Computed values

Calculations on Co4AlNb in F-43m with WC yield a calculated band gap of 0.0 eV. With LDA, we obtain for NaNbS2 in P-6m2 a calculated band gap of 0.4 eV. With TASK, we obtain for Mg2Cd3Se2Te3 in Imm2 (at 2 GPa) a calculated band gap of 2.5 eV. Calculations on InCuTi in P63/mmc with LDA yield a calculated band gap of 0.0 eV. With GLLB-SC, we obtain for PbKCsF6 in P3m1 (-1% biaxial strain parallel to (0001)) a calculated band gap of 6.5 eV. Calculations on SnPb3Te4 in R-3m with HSE06 yield a calculated band gap of 0.9 eV. Calculations on GeC in P-6m2 (-1% biaxial strain parallel to (0001)) with HSEsol yield a calculated band gap of 1.1 eV. Calculations on IrAuS2 in R-3m (uniaxially strained by +2% along [0001]) with PBEsol yield a calculated band gap of 0.9 eV.